We ran r²SCAN+rVV10 on Rb2U2SnTe6 [C2/m, no. 12] and found that its avg. Bader charge (Rb) is 0.80 e, its avg. Bader charge (U) is 1.76 e, its avg. Bader charge (Sn) is 0.77 e and its avg. Bader charge (Te) is -0.98 e.

We ran r²SCAN+rVV10 on CsTl2IF2 [P21/m] and found that its avg. Bader charge (Cs) is 0.86 e, its avg. Bader charge (Tl) is 0.72 e, its avg. Bader charge (I) is -0.67 e and its avg. Bader charge (F) is -0.81 e.